Formula	Theory	Result
NdS(100) on Sr2TiO4(001)	r2SCAN+rVV10	closest atomic contact across the interface 2.37 Å; interface dipole Δ 1.38 eV
NbPd3(001) on LaN(100)	r2SCAN+rVV10	closest atomic contact across the interface 2.01 Å; interface dipole Δ 2.58 eV
PtSb(10-11) on CaCl2(100)	r2SCAN+rVV10	closest atomic contact across the interface 2.53 Å; interface dipole Δ -0.852 eV
β-W(100) on Bi2MgO6(100)	r2SCAN+rVV10	closest atomic contact across the interface 1.87 Å; interface dipole Δ -1.15 eV
TaB2(10-11) on NiO(100)	r2SCAN+rVV10	closest atomic contact across the interface 2.12 Å; interface dipole Δ 0.335 eV
MgO(100) on AgLaOS(001), lattice match 2	r2SCAN+rVV10	closest atomic contact across the interface 2.38 Å
P-3m1 TiTe2(0001) on I41/amd SrCu2O2(100)	r2SCAN+rVV10	closest atomic contact across the interface 2.48 Å; interface dipole Δ 1.10 eV
Fm-3m TaC(100) on Fm-3m Rb2O(111), fit 3	r2SCAN+rVV10	closest atomic contact across the interface 3.29 Å; interface dipole Δ 2.04 eV
tetragonal YSi2(001) on CuAlSe2(110)	r2SCAN+rVV10	closest atomic contact across the interface 2.26 Å; interface dipole Δ -0.543 eV
MgB9N(0001) on trigonal SiO2(10-10)	r2SCAN+rVV10	closest atomic contact across the interface 1.42 Å
P63/mmc CuAlO2(11-20) on P3121 GeO2(10-10)	r2SCAN+rVV10	closest atomic contact across the interface 1.78 Å; interface dipole Δ -2.68 eV
Y2C(10-14) on AlGaN2(010) [wurtzite (10-10)]	r2SCAN+rVV10	closest atomic contact across the interface 2.04 Å; interface dipole Δ -1.29 eV